Q: What does SevenNet-l3i5 (machine-learned potential) give for Mo4TaNb2 in No. 160?
A: The formation energy is -0.1 eV per atom.